Calculated properties

crystal, symmetry, system, theory, remark, top zone-centre optical mode [cm-1]
Ba₄PbO₅, I4, +1% biaxial strain in the (001) plane, DFT-r2SCAN, without LO-TO splitting, 402
Sr₂SiF₈, C2/m, +2% uniaxial strain along [001], DFT-PBEsol, without LO-TO splitting, 789
Cu2AgZn, Pm, -, PET-OMAD-S (machine-learned potential), without LO-TO splitting, 225
LiBO₂, C2/c, -, r²SCAN+D3(BJ), without LO-TO splitting, 1276